First-principles data

Formula  Case  Theory  Length of the shortest ruthenium–aluminum bond [Å]  Longest Ru–Al bond [Å]  Smallest bonded Ru–Ru distance [Å]  Largest bond length d(Ru–Ru) [Å]  Ru–N(ads) bond length [Å]  Ru–Al(ads) bond length [Å]
clean RuAl(110) slab  surface Ru atom (bonded to 6 Al and 4 Ru, and to N and Al of the adsorbate; 0.2 Å above the adsorbate-free surface's top heavy atom; one of 2 alike) beside intact adsorbed Al(NMe2)3, 1.00 nm⁻² coverage  r2SCAN+rVV10  2.58  2.71  2.92  3.12  2.28  2.64